DFT results

At the PBEsol level, Al7As2N2P3 in Cm shows a mean distance from the Al site to its first shell of neighbours of 2.230 Å.